DFT results

With r2SCAN+D3(BJ), we obtain for Ge substituting for Ga (Ge_Ga) (site 2 of 2) in Ga1 In2 Se3 (P1, #1) (1 of 6 replaced) a lattice constant a of 6.816 Å, a lattice constant b of 6.824 Å, a lattice constant c of 8.647 Å, a mean distance from the doped site to its 4 nearest neighbours of 2.582 Å and a change in volume per atom of 0.324 %.
Calculations on Al5 Ni2 (R-3m, #166) with MACE-MPA-0 (machine-learned potential) (remark: without LO-TO splitting) yield a highest zone-center phonon frequency of 304 cm-1.